Calculated properties

Task: estimate the r²SCAN result for TlNpO3 [P4/mbm].
Answer: formation energy -2.55 eV/atom

Q: What does r2SCAN+rVV10 give for KNaIrCl6 [P-31c]?
A: The formation energy is -1.35 eV/atom.

Q: What does r²SCAN give for Y2NiSb2 [P6_3/mmc]?
A: The formation energy is -1.09 eV/atom.

Q: What does r²SCAN give for antiperovskite Mn3AgN?
A: The formation energy is -0.32 eV/atom.

Task: estimate the r²SCAN result for ScNiSb2 [P4/nmm].
Answer: formation energy -0.58 eV/atom

Q: What does r²SCAN give for Y2PtAu3 [Pmm2]?
A: The formation energy is -0.87 eV/atom.

Task: estimate the r2SCAN+rVV10 result for TlLuGeSe3 [P2_1/m].
Answer: formation energy -1.08 eV/atom

Q: What does r2SCAN+rVV10 give for Sr2CaAgN [P4/mmm]?
A: The formation energy is -0.51 eV/atom.

Task: estimate the r²SCAN result for Hf5Fe4Ag [P4/mmm].
Answer: formation energy -0.10 eV/atom

Task: estimate the r²SCAN result for ZrTiAg2Ge4 [P4mm].
Answer: formation energy -0.29 eV/atom

Q: What does r²SCAN give for Zr2V2SnSi [P4mm]?
A: The formation energy is -0.57 eV/atom.

Q: What does r²SCAN give for AgAuZn4 [F-43m]?
A: The formation energy is -0.09 eV/atom.

Task: estimate the r2SCAN+rVV10 result for CaLaAsTe [R3m].
Answer: formation energy -1.83 eV/atom

Task: estimate the r²SCAN result for A15 Cr3Ge.
Answer: formation energy 0.03 eV/atom

Q: What does r2SCAN+rVV10 give for Ga2GeTe [I-42d]?
A: The formation energy is -0.23 eV/atom.

Q: What does r²SCAN give for Nb2Cr3Si [P6_3/mmc]?
A: The formation energy is -0.23 eV/atom.